Calculated properties

[the study of adsorption in BEEF-vdW (on RPBE's structures)] Hf5ZrS8 (hafnium zirconium sulfide) (space group Pm, monoclinic), (101) slab: standard deviation of the hydrogen adsorption energy over the BEEF-vdW ensemble = 0.12 eV
[DFT-HSE06] CaPb2O3 (calcium lead oxide) (space group Pnma, orthorhombic): calculated energy gap = 2.67 eV
[the study of a defect (r2SCAN+rVV10, against HSE06's band edges, with one trapped carrier's self-interaction removed)] LiCd8Be6AlTe16 (space group P-4, tetragonal), Sb_Te: ΔHf of the defect at EF = E_VBM + Eg/2 in its most favorable growth limit = 0.62 eV
[DFT-HSE06] ZnIn2SnSb4 (space group I-42m): calculated energy gap = 0.41 eV
[DFT-r2SCAN] Ac3Ni4Rh2B6C3 (space group I4/mmm), (116) surface, no spin: electron work function = 3.20 eV
[r2SCAN+rVV10] NiIn8Se7 (nickel indium selenide) (space group R3m, rhombohedral): volume per atom = 26.9 A^3/atom
[DFT-r2SCAN] IrPtAlSi3 (space group R3m), (01-12) surface: E_surf = 1.18 J/m^2
[DFT-r2SCAN] CuTi36N24 (copper titanium nitride) (space group Pmmm, orthorhombic), spin polarization neglected: theoretical density = 5.10 g/cc, cohesion energy = 6.31 eV atom⁻¹, D(EF) = 0.473 per eV per atom
[DFT-r2SCAN] Ti2VO4 (space group Imma): theoretical density = 4.55 g/cc, cohesion energy = 6.47 eV atom⁻¹, D(EF) = 0.275 per eV per atom
[DFT-HSE06] OsW11O36 (space group P4mm): E_form = -1.99 eV atom⁻¹
[r2SCAN+rVV10] Cs2PrTe2Br (space group P-3m1, trigonal): E_form = -1.79 eV atom⁻¹
[r2SCAN+rVV10] Ca6Ag2SnTe3 (space group C2/m): theoretical density = 4.20 g/cc, ΔE vs. competing phases = 201 meV atom⁻¹, cohesion energy = 3.57 eV atom⁻¹
[DFT-r2SCAN] Hf3Zr3W4N6S8Cl4F2 (space group P3, trigonal): volume per atom = 18.5 A^3/atom
[r2SCAN+rVV10] LiSrAs (lithium strontium arsenide) (space group P63/mmc, hexagonal): net spin moment = 0.00 Bohr magnetons per atom
[r2SCAN+rVV10] Ta5S8 (tantalum sulfide) (space group C2/m, monoclinic), (100) slab: E_surf = 0.22 J/m^2
[DFT-r2SCAN] Mg4V2O9 (magnesium vanadium oxide) (space group P-3c1, trigonal): net spin moment = 0.00 Bohr magnetons per atom